Computed values

The Li-B pair (Li(i)–B(Ge)) in Ge (at the measured lattice, charge 0, atom: B with 4 Ge at 2.15 to 2.19 Å and 1 Li at 2.29 Å, part of the defect) was studied in HSE06 ΔSCF on r²SCAN geometries (remark: such values missed their lab check, which had only other elements; one k-point can split like atoms by about 0.3 eV), where its B 1s core-level binding energy shift relative to substitutional B on the Ge site in charge state -1 equals 0.43 eV.
Within r²SCAN ΔSCF, the vacancy-B pair (V(N)–B(N)) in h-BN (at the measured lattice, charge +1, atom: B with 2 N at 1.37 to 1.38 Å, 1.6 Å from the defect) (remark: such values missed their lab check, which had only other elements) is found to have an E_B(B 1s) − E_B(B 1s, perfect crystal) of 1.94 eV, an initial-state B 1s binding-energy shift with respect to the pristine crystal of 2.92 eV and a screening contribution to the B 1s binding-energy shift with respect to the pristine crystal of -0.98 eV.
A B atom (in BCl2; bonded to 2 Cl, and to 2 O of the surface) of reacted BCl3 (split into BCl2 (on Ga and O) and Cl (on Ga)) on bare β-Ga2O3(010) (coverage 0.73 per nm²) was studied in r²SCAN ΔSCF on r²SCAN+rVV10 geometries (remark: not checked against measurements; the surface is metastable, as it has a lower form; other products may be lower), where its B 1s XPS peak shift in binding energy, referenced to B with 3 bonded Cl neighbours in BCl3 vapour equals -0.66 eV, its ΔBE_initial(B 1s) vs. B bonded to 3 Cl in BCl3(g) equals 0.61 eV and its electronic relaxation part of the boron 1s XPS shift, referenced to B attached to 3 Cl in BCl3 vapour equals -1.27 eV.
A B atom (in B2H6; bonded to 4 H) of reacted B2H6 (rearranged) on fluorinated wurtzite ZnO(10-10) (F coverage 11.9 nm⁻²) (surface coverage 0.75 nm⁻²) was studied in HSE06 ΔSCF on r²SCAN+rVV10 geometries (remark: not checked against measurements; the surface is metastable, as it has a lower form; other products may be lower), where its B 1s XPS chemical shift referenced to the B atom bonded to B and 4 H in the free B2H6 molecule equals -1.80 eV.
Within HSE06 ΔSCF on r²SCAN geometries, the Be-B pair (Be(i)–B(Ga)) in GaN (charge 0, atom: B with 3 N at 1.44 to 1.52 Å and 1 Be at 2.00 Å, part of the defect) (remark: such values missed their lab check, which had only other elements) is found to have a B 1s core-level binding energy shift relative to substitutional B on the Ga site in charge state 0 of -1.07 eV.
The Si-B pair (Si(C)–B(C)) in 4H-CSi (space group P6_3mc, hexagonal) (4H polytype, charge -1, on the C site with 4 Si at 1.89 Å, atom: B with 4 Si at 1.89 to 1.91 Å, part of the defect) was studied in r²SCAN ΔSCF (remark: such values missed their lab check, which had only other elements), where its B 1s core-level binding energy shift relative to substitutional B on the Si site in charge state -1 equals -3.92 eV, its initial-state component of the B 1s XPS chemical shift, referenced to boron substituting for silicon in the -1 charge state equals -3.64 eV and its final-state contribution to the B 1s core-level shift relative to B on the Si site in charge state -1 equals -0.28 eV.
A B atom (in B2H5; bonded to 3 H and B, and to Al of the surface) of the adsorbed product of the step B2H6 → H* + B2H5* (B2H6 dissociates at its B-H bond) on Al(111) (clean surface) (surface coverage 0.91 nm⁻²) was studied in PBEsol ΔSCF on r²SCAN+rVV10 geometries (remark: not checked against measurements; the product may have lower forms), where its work-function-corrected B 1s BE shift (adsorbate-free surface Φ added) relative to B bonded to 4 H and B in gas-phase B2H6 equals -3.51 eV.
Within HSE06 ΔSCF on r²SCAN geometries, the La-B pair (La(Hf)–B(Si)) in zircon-type HfO4Si (charge 0, atom: B with 4 O at 1.38 to 1.58 Å, part of the defect) (remark: such values missed their lab check, which had only other elements) is found to have a B 1s core-level binding energy shift relative to substitutional B on the Si site in charge state -1 of 1.20 eV.